Crystal & Space group & Case & Functional & Remark & Result \\
\hline
Al$_{6}$MoO$_{12}$ & R$\bar{3}$ & - & DFT (r2SCAN) & doubtful & conduction-band effective mass 6.67 m_0 \\
SeSn$_{2}$Te & P4/mmm & on the lattice of Ge2SeTe & LDA (VWN) & - & computed band gap E$_{g}$ 0.0 eV \\
O$_{3}$SiZn & Ibam & +1% uniaxial strain along [001] & DFT (PBEsol) & without LO-TO splitting & highest optical phonon frequency at Γ 1083 cm-1 \\
Al$_{3}$As$_{3}$B$_{5}$N$_{5}$ & P3m1 & - & OFR2 & doubtful: it includes the strain energy of another functional's geometry & E$_{form}$ -0.1 eV atom⁻¹ \\
C$_{10}$H$_{6}$O$_{6}$ & C2/c & - & r²SCAN+rVV10 & doubtful & hole effective mass (harmonic mean over directions) 3.415 m_0 \\
chalcopyrite Sb$_{2}$SnZn & - & +0.8% uniaxial strain along [110] & DFT (r2SCAN) & - & average transverse strain -0.196 % \\
Mo$_{3}$S$_{2}$Se$_{2}$Te$_{2}$ & Cm & at 4.5 GPa & hybrid DFT (HSE06) & - & computed band gap E$_{g}$ 0.9 eV \\
DyPbPt & F$\bar{4}$3m & on the lattice of DyAuPb & PBEsol+U & - & magnetic moment 1.7 Bohr magnetons per atom \\
MoPt$_{4}$ & I4/mmm & - & PET-MAD-S 1.6 (machine-learned potential) & - & bulk modulus B 228 GPa \\
Cu$_{2}$Ni$_{2}$Zn & R$\bar{3}$m & - & DFT (PBEsol) & - & E$_{form}$ 0.0 eV atom⁻¹ \\
AsBaHMg & P4/nmm & - & DFT (r2SCAN) & - & volume per atom 23 Å³ per atom \\
Co$_{3}$O$_{8}$P & R$\bar{3}$m & at 20 GPa & hybrid DFT (HSE06) & - & magnetic moment 0.2 Bohr magnetons per atom \\